Task: estimate the harmonic transition-state theory on optB88-vdW//rev-vdW-DF2 result for the Langmuir–Hinshelwood step SiH4* + Br* → SiH3* + HBr* on Br-precovered (6.5 Br per nm²), Si-terminated NbSi2(10-12) (slab cell with a surface area of 1.53 nm²) (remark: the same calculation in rev-vdW-DF2 missed its lab check on clean surfaces' barriers; the surface itself rearranges; the barrier may be too high, as the path starts above the reactants' lowest state; the layer rearranges into a higher form than its reference, and a lower one may exist).
Answer: common logarithm of the rate constant of the forward reaction in s⁻¹ per site, at 200 °C and unit coverages -10.9, common logarithm of the rate constant of the forward reaction in s⁻¹ per site, at 300 °C and unit coverages -7.0, common logarithm of the rate constant of the forward reaction in s⁻¹ per site, at 400 °C and unit coverages -4.2 and 300 °C reverse rate constant per site at unit coverages, log10(k/s⁻¹) -0.4

Q: What does ωB97M-V/C-PCM//B3LYP-D4 with no outer waters and a literature proton hydration energy give for the aqueous equilibrium [WO2(C2HO4)(C2H2O4)(OH)(H2O)] ⇌ [WO2(C2HO4)(C2O4)(H2O)]⁻ + H2O + H⁺ (ligand, in any protonation state: oxalate) (remark: the same calculation in ωB97M-V/SMD missed its lab check)?
A: The −log₁₀ Ka (T = 25 °C) is -12.7.

Q: What does DD-RSH-CAM give for Zn_Si in CN4Si2 (Aea2) (remark: this charge state isn't settled)?
A: The nearest-neighbour distance dNN of Zn (neighbour: N), charge -4 is 1.94 Å and the distance of the Zn atom from the lattice site, charge -4 is 0.14 Å.

Q: What does HSE06-D3(BJ)//r2SCAN+rVV10 with a CCSD(T) cluster correction give for the reaction O-Si(SiCl3)Cl(OH)* + H2O → O-Si(SiCl3)(OH)2* + HCl (co-reactant's ligand exchange; following O-H* + Si2Cl6 → O-Si(SiCl3)Cl2* + HCl and then O-Si(SiCl3)Cl2* + H2O → O-Si(SiCl3)Cl(OH)* + HCl; the grafted Si is bonded to one O of the surface; SiCl3 = trichlorosilyl) on (101) surface of α-cristobalite SiO2 with 4.9 Q³ silanols per nm² (A_cell = 1.63 nm²) (remark: not checked against measurements)?
A: The energy of adsorption of the unreacted species (exothermic taken as negative) is -0.75 eV, the reaction energy from separated reactants to separated products is -0.09 eV, the relative energy of the adsorbed product state before desorption (separated reactants = 0) is -0.37 eV and the E_des of the gas-phase product is 0.27 eV.

Q: What does r2SCAN-D4//ωB97X-D3(BJ) give for the gas-phase ligand exchange Co(Me-amd)2 + Al(CH3)3 → Co(Me-amd)(CH3) + Al(Me-amd)(CH3)2 (Me-amd: N,N'-dimethylacetamidinate) (remark: not checked against measurements)?
A: The transition-state enthalpy (298 K, quartet, step 1 of 2) relative to infinitely separated reactants is -103.1 kJ/mol.

Q: What does r²SCAN give for B solute at the Σ5(001) twist GB in bcc W (segregant areal density 1.0 nm^-2) (remark: this method missed its lab check)?
A: The E_seg at the most stable site (reference: most stable site in bulk W, negative = bound) is -4.51 eV.

Task: estimate the HSE06 on r2SCAN+rVV10 geometries result for substitutionally doped 2H-WSe2 (P63/mmc, Te on Se, site fraction 6.25%, N_Te = 2.0×10²¹ cm⁻³) (bulk layered compound, periodic impurities in the neutral charge state, lattice vectors from r2SCAN+rVV10 before doping, SOC off) (remark: not checked against measurements).
Answer: energy of the conduction-band valley at fractional position 0.25 along the K→H line relative to the conduction-band minimum, undoped host 0.259 eV, Δ energy of the conduction valley 0.25 of the way from K to H above the CBM, doped vs. undoped 0.093 eV, depth of the K valence valley below the VBM, undoped host 0.192 eV and change on doping in the depth of the valence valley at K below the valence band edge -0.020 eV

Task: estimate the r2SCAN+rVV10//rev-vdW-DF2 result for the reaction SiHCl3* → SiHCl2* + Cl* on Si-terminated IrSi(011) (axes b < a < c) precovered with 19.1 Ir per nm² (1.57 nm² cell) (remark: the same calculation in rev-vdW-DF2 missed its lab check on clean surfaces' barriers; an adsorbed state may be short-lived; the surface itself rearranges; the saddle is mainly another motion than the bond's breaking).
Answer: transition-state energy relative to the separately adsorbed products 1.74 eV

Task: estimate the B3LYP-D4/C-PCM result for the first transition state in the aqueous cleavage of the Si-H bond of SiH(NH2)2-H (a cluster model of hydrogen-rich nitride or polysilazane) by HF2⁻ (3 further explicit waters, etchant at 1 mol/L, associative path; at this point: Si-F forms).
Answer: length of the Si–H bond to the leaving group 1.470 Å, magnitude of the imaginary wavenumber 95 cm^-1, Si-F distance (forming bond) 2.563 Å and angle between the forming bond and the leaving-group bond 75 °

Q: What does GGA-PBEsol give for polar o-ZrO2 co-doped on the cation sublattice with Al (6.25%) and W (3.12%) (fully relaxed at zero stress, one Zr29Al2WO64 special quasirandom structure, uniform switching path that exchanges the polar and spacer layers) (remark: the same calculation in r2SCAN+rVV10 missed its lab check; real films switch at far lower fields)?
A: The forward-switching intrinsic Ec, from the steepest gradient of the energy–polarization path is 5.6 MV/cm and the intrinsic coercive field for backward switching, from the steepest slope of the energy path is 5.3 MV/cm.

Task: estimate the r2SCAN+rVV10 with HSE06 band edges result for Ar_i in monoclinic As2Se3 (P21/c) (atoms exchanged with reservoirs of the pure elements) (remark: a lower state may be missing; not converged with the cell's size; not checked against measurements).
Answer: energy of defect formation with the Fermi level at the gap centre 1.78 eV and equilibrium charge state for a mid-gap Fermi level 0.00 e

Task: estimate the harmonic transition-state theory on r2SCAN+rVV10//rev-vdW-DF2 result for the reaction (CH3)2NNH2* → N(CH3)2* + NH2* on Rh(111) precovered with 1.9 (Cp) per nm² (1.57 nm² cell) (remark: the same calculation in rev-vdW-DF2 missed its lab check on clean surfaces' barriers; the slab's lower magnetic state isn't used; may be too fast, as any rise to the separated fragments isn't counted).
Answer: 200 °C forward rate constant, log10(k/s⁻¹) 9.3, 300 °C forward rate constant, log10(k/s⁻¹) 9.9 and 400 °C forward rate constant, log10(k/s⁻¹) 10.3

Task: estimate the r²SCAN result for a Ga atom (bonded to 4 O; 3.66 Å from the defect) at an O vacancy (charge 0; the missing O was bonded to 2 Ga and 2 Zn; nearest metals Zn at 2.1 Å, Ga at 2.2 Å, Ga at 2.2 Å, Zn at 2.3 Å and Ga at 3.5 Å) in amorphous Ga-Zn mixed oxide with a molar Ga-to-Zn ratio of 2:1 (remark: such values missed their lab check; a learned potential made the glass).
Answer: ⁷¹Ga NMR quadrupolar coupling parameter C_Q -14.5 MHz and η (EFG) 0.89

Task: estimate the result of a mean-field microkinetic model on rev-vdW-DF2 (worse than guessing on published processes) for thermal ALD of MoSi2 on Si-terminated tetragonal MoSi2(112) from Mo(N(CH3)2)4, then SiH3CH3 (doses: 10 Pa for 2 s then 100 Pa for 10 s, with 5 s purges) (remark: this model missed its lab check; growth from the precursor alone may be false; the model has no sink for the precursor's carbon, so any that stays limits growth; saturation is unsure, as dense layers rebuild the surface; unlimited, CVD-like growth from an endless supply of gas, with solid C favoured).
Answer: net growth per cycle (GPC) of Mo at 300 °C 0.97 atoms/nm² and net growth per cycle (GPC) of Si at 300 °C 1.9 atoms/nm²

Q: What does r²SCAN give for an O atom (bonded to 2 In and 2 Zn; 3.85 Å from the defect) at an O vacancy holding two H (charge +2; as one H on metal and a hydroxyl; the missing O was bonded to 2 In and 2 Zn; nearest metals In at 1.9 Å, Zn at 2.1 Å, Zn at 2.2 Å, In at 2.6 Å and Zn at 3.7 Å) in non-crystalline In–Ga–Zn oxide with [In]:[Ga]:[Zn] = 5:1:3 (remark: such values missed their lab check; a learned potential made the glass)?
A: The ¹⁷O C_Q is -2.00 MHz and the η (EFG) is 0.45.

Q: What does HSE06-D3//r2SCAN+rVV10 give for adsorbed C2H4 on hydroxylated bixbyite-type Y2O3(111), 3.1 bridging OH/nm² (adsorbed as the whole molecule, 0.52 per square nanometre) (remark: not checked against measurements)?
A: The adsorption energy, defined as E(adsorbate/surface) − E(surface) − E(free adsorbate) is -0.54 eV.